Computed values

Si on Y's site next to a vacancy of Y in cubic Y2O3 (space group Ia-3) was studied in PBE0 (remark: the host may rearrange around Si_Y–v_Y(+1)), where its transition level (+1/−2) above Ev equals 2.17 eV.

Within r2SCAN with HSE06 band edges, an In_Cd center in Cu₂CdGeSeS₃ (space group Cm) is found to have a donor level (+1/0) above Ev of 1.40 eV and a donor level (+1/0) below Ec of 0.01 eV.

La on Hf's site next to Y on Hf's site in HfZrO4 (space group Pc) (an ordered alloy) was studied in HSE (remark: the host may rearrange around La_Hf–Y_Hf(+1)), where its donor level (+1/0) above Ev equals 0.62 eV and its donor level (+1/0) below Ec equals 4.97 eV.

A N_O center in Ti₃GeO₈ (space group C222) (Wyckoff position 4g (0, 0.2, 0)) was studied in r2SCAN with HSE06 band edges (remark: further charges may be stable), where its triple donor level (+3/+2) above Ev equals 1.06 eV, its triple donor level (+3/+2) below Ec equals 2.91 eV, its transition level (+2/−1) above Ev equals 1.75 eV and its transition level (+2/−1) below Ec equals 2.21 eV.